Calculated properties

rutile-type TiO₂ ((100) film strained 50% of the way to the lattice of IrO2, space group Pnn2, the ideal rutile cell's axes) was studied in GGA-PBEsol (remark: not checked against measurements; functionals give different space groups; undoped rutile TiO2 comes out much too soft), where its mean polar displacement of Ti along a equals 0.000 Å, its mean polar displacement of Ti along b equals 0.000 Å and its mean polar displacement of Ti along c equals 0.147 Å. Within r2SCAN+rVV10, SrTiO₃ (perovskite, 4 f.u.) with 1 La-for-Sr and 1 Na-for-Sr substitutions (most favorable arrangement found, cell and ions relaxed, space group P1, referred to pseudo-cubic axes a ≤ b ≤ c) (remark: not checked against measurements; functionals disagree on how polar it is; its symmetry isn't settled; omits the quantum motion that keeps real SrTiO3 non-polar; includes local shifts around the defects) is found to have a mean polar displacement of Ti along a of 0.033 Å, a mean polar displacement of Ti along b of 0.006 Å and a mean polar displacement of Ti along c of 0.018 Å. anatase TiO₂:Y,F (1 Y replacing Ti, 1 F replacing O, 16-formula-unit cell) (minimum-energy configuration among those sampled, fully optimized, Pm symmetry, axes as in undistorted anatase, ordered a ≤ b) was studied in GGA-PBEsol (remark: not checked against measurements; includes local shifts around the defects), where its mean polar displacement of Ti along a equals 0.000 Å, its mean polar displacement of Ti along b equals 0.008 Å and its mean polar displacement of Ti along c equals 0.021 Å. perovskite-phase SrTiO₃ with 2 indium substituted for titanium and 1 oxygen vacancy for every 4 formula units (lowest-energy config. found, stress = 0, SG Cm, pseudocubic a ≤ b ≤ c) was studied in DFT-LDA (remark: not checked against measurements; omits the quantum motion that keeps real SrTiO3 non-polar; includes local shifts around the defects), where its mean polar displacement of Ti along a equals 0.000 Å, its mean polar displacement of Ti along b equals 0.187 Å, its mean polar displacement of Ti along c equals 0.108 Å and its ionic polarization from formal charges equals 23.0 μC/cm². Within DFT-LDA, the Ruddlesden-Popper phase Sr₃Ti₂O₇ ((001) film clamped to the lattice of SrMoO3, space group Cmc21, the ideal Ruddlesden-Popper cell's axes a ≤ b) (remark: not checked against measurements; functionals give different space groups) is found to have a mean polar displacement of Ti along a of 0.051 Å, a mean polar displacement of Ti along b of 0.051 Å and a mean polar displacement of Ti along c of 0.000 Å. a perovskite cell of 4 SrTiO₃ units with 1 of its titanium atoms replaced by zirconium (pseudomorphic (001) film on SrVO₃, P4 phase, pseudocubic frame with a ≤ b) was studied in GGA-PBEsol (remark: not checked against measurements; for one orientation of the dopants; omits the quantum motion that keeps real SrTiO3 non-polar; includes local shifts around the defects), where its mean polar displacement of Ti along a equals 0.000 Å, its mean polar displacement of Ti along b equals 0.000 Å and its mean polar displacement of Ti along c equals 0.134 Å. Within GGA-PBEsol, anatase-phase TiO₂ in which 1 Sc and 1 P replace Ti atoms in a cell of 8 formula units (stress-free Cm phase, most stable arrangement tested, ideal anatase frame with a ≤ b) (remark: not checked against measurements; includes local shifts around the defects) is found to have a mean polar displacement of Ti along a of 0.000 Å, a mean polar displacement of Ti along b of 0.024 Å and a mean polar displacement of Ti along c of 0.018 Å. the perovskite compound SrTiO₃ ((001) film coherently strained to CaRuO₃, space group I4cm, pseudocubic axes with a ≤ b) was studied in GGA-PBEsol (remark: not checked against measurements; omits the quantum motion that keeps real SrTiO3 non-polar), where its mean polar displacement of Ti along a equals 0.000 Å, its mean polar displacement of Ti along b equals 0.000 Å and its mean polar displacement of Ti along c equals 0.118 Å.